- monoclinic Sn3GeSi12 in Cm, indium on the tin site (InSn) (next to 3 Si and 1 Sn), 1 of 9 replaced: TASK (remark: doubtful: the average over energy may be far from the value at the Fermi level itself, and can even change the other way) density of states within about 0.4 eV of the Fermi energy 0.048 states/eV per atom
- monoclinic In2Al3P2As3 in Cm, neutral aluminum-on-phosphorus antisite (AlP) (next to 4 Al), 30-atom host supercell: r²SCAN+D3(BJ) (remark: doubtful) total spin moment per cell 0.500 Bohr magnetons, largest atomic spin magnetic moment 0.042 Bohr magnetons
- tetragonal La2Ir3PdSi4 in P-4m2, neutral silicon vacancy defect (VSi) (site 1 of 3), 30-atom supercell, referenced to the pure elements: r²SCAN-L (remark: doubtful: it includes the strain energy of another functional's geometry) energy of formation 2.04 eV
- monoclinic BiGaO3(0 0 1) in P21/c, film 11.3 angstroms in thickness: r²SCAN+rVV10 EA 2.72 eV
- monoclinic SnSi3C2Ge2 in Pm: PBEsol density of states within about 0.4 eV of the Fermi energy 0.101 states/eV per atom
- tetragonal Cs2SCl4Br2 in I4/mmm: PET-OMat-S (machine-learned potential) E_f -1.14 eV/atom
- tetragonal MnAuZn2(1 0 0) in I-4m2, film 8.0 angstroms in thickness: HSE06 E_vac − EF 4.22 eV
- trigonal TaMo3Se7Te in P3m1, neutral molybdenum vacancy defect (VMo) (site 1 of 3), 36-atom supercell, referenced to the pure elements: LDA (remark: doubtful: it includes the strain energy of another functional's geometry) energy of formation 3.91 eV
- hexagonal TiAgIn(11-20) in P63/mmc, film 7.0 angstroms in thickness: LDA (remark: doubtful: it includes the strain energy of another functional's geometry) specific surface energy 1.48 J/m²
- tetragonal WVO4 in I41md: r²SCAN volume per atom 10.4 Å3/atom
- tetragonal CsMg4P2As in P4/mmm: HSE06 calculated maximum bandgap in the neighbourhood of the Fermi energy 1.891 eV, calculated highest occupied to lowest unoccupied eigenvalue gap 1.891 eV
- rhombohedral InAl3As3Sb(11-20) in R3m, film 10.4 angstroms in thickness: r²SCAN calculated Eg (direct) 1.342 eV
- hexagonal SrCu3(10-10) in P63/mmc, film 10.8 angstroms in thickness: r²SCAN (remark: doubtful) density of states within about 0.2 eV of the Fermi energy 0.457 states/eV per atom
- tetragonal CoPd3Ni4 in I4/mmm: SevenNet-l3i5 (machine-learned potential) elastic tensor component C44 96.15 GPa, ν_VRH 0.350, speed of sound (longitudinal, polycrystalline) 5.287 km s⁻¹, transverse wave speed cT in a polycrystalline solid 2.540 km s⁻¹, elastic-constant Debye temperature TD 364.4 K
- orthorhombic MgLa2Pt3Zn4 in C222, aluminum on the zinc site (AlZn) (site 1 of 3), 1 of 12 replaced: r²SCAN density of states within about 0.4 eV of the Fermi energy 0.522 states/eV per atom
- orthorhombic Hf5Ga in Cmmm: r²SCAN+SOC density of states within about 0.2 eV of the Fermi energy 0.981 states/eV per atom